First-principles data

spinel-type beryllium phosphorus nitride, temperature: 300, bands: hse06, carriers: electrons, doping: 19
functional: phonons at Γ and the response to a field (r2SCAN)
relative permittivity ε_r (static, AMSET input): 10.5
ħω_po: 122 meV

orthorhombic strontium orthostannate (Sr₂SnO₄) in Cmce, No. 64
functional: DFT-r2SCAN
conduction-band density of states effective mass: 0.40 m_e
effective electron mass m_n* in the direction of lowest mass: 0.37 m_e
largest principal value of the conduction-band effective mass tensor: 0.51 m_e
energy of the next band above the CBM at the same k-point, relative to the CBM: 2.34 eV
density of states effective mass of holes m_dh: 8.88 m_e
minimum eigenvalue of the hole effective-mass tensor: 4.24 m_e